LAK on r2SCAN geometries run on amorphous InGaZnO4 (cooled at 3 K/ps), Zn atom (bonded to 4 O; 2.07 Å from the defect) at an O vacancy (charge +2; the missing O was bonded to 1 In, 1 Ga and 2 Zn; nearest metals Zn at 2.1 Å, Zn at 2.3 Å, In at 2.5 Å, Zn at 3.0 Å and Ga at 3.1 Å) (remark: such values missed their lab check; a learned potential made the glass; includes a lasting rearrangement of the glass) finished: quadrupole coupling C_Q of ⁶⁷Zn = 35.8 MHz
transition-state theory on optB88-vdW//r2SCAN+rVV10 run on amorphous SiO2 surface bearing 4.1 OH groups per nm², reaction OH* + AcOH → OAc* + H2O (AcOH = acetic acid), at a gas pressure of 10 Pa, in a 1.45 nm² simulation cell (remark: not checked against measurements; one patch of a glass that a learned potential made; the slab has a lower form) finished: Arrhenius activation energy of desorption of the gaseous product (250 °C) = 0.49 eV, log10 of the rate constant of desorption of the gaseous product in s⁻¹ (250 °C) = 10.8